isolated slab with 2 metal-atom layers built from bulk P42/nmc Hf$_{0.5}$Zr$_{0.5}$O$_{2}$ in the (110) orientation, cations ordered in alternating Hf and Zr planes, 2 H$_{2}$O added to each face of the 26 Å² surface cell, Miller indices for a 3.6 × 3.6 × 5.2 Å cell by LDA on r2SCAN+rVV10 geometries (remark: the same calculation in r2SCAN+rVV10 missed its lab check) => γ$_{surf}$ (mean of both faces, relative to the crystal and free H2O at 0 K) -0.63 J/m2